stannite Cu2HgGeS4, B substituting for Hg, 1-in-4 replacement by r²SCAN => substitution energy 1.32 eV
In1 N1 Ti2 [P63/mmc, No. 194], Sn substituting for In, 1-in-8 replacement by HSE06 => substitution energy 0.07 eV
Ge4 Se1 Te3 [Cm, No. 8], As substituting for Te (site 2 of 2), 1-in-9 replacement by GGA-PBEsol => substitution energy 0.39 eV
SrN6 [Fddd], S substituting for N (3-fold site), 1 in 36 by MACE-MPA-0 (machine-learned potential) (remark: doubtful: this method may have relaxed the cell to another structure than the given one) => substitution energy 1.26 eV
Ca2 K1 Rb1 Sb2 [P4mm, No. 99], Sr substituting for Rb, 1-in-4 replacement by LDA (remark: doubtful) => substitution energy 0.28 eV
Ge3Si [Pmm2], P substituting for Ge (next to 4 Ge), 1 in 24 by MACE-MPA-0 (machine-learned potential) => substitution energy -0.01 eV
Y2BiO2 [I4/mmm], Hf substituting for Bi, 1 in 5 by r2SCAN+SOC (remark: doubtful: it includes the strain energy of another functional's geometry) => substitution energy 2.90 eV
Al1 Ru4 Ta1 Ti2 [P4/mmm, No. 123], Pd substituting for Ru, 1-in-16 replacement by PET-OMat-S (machine-learned potential) => substitution energy 0.60 eV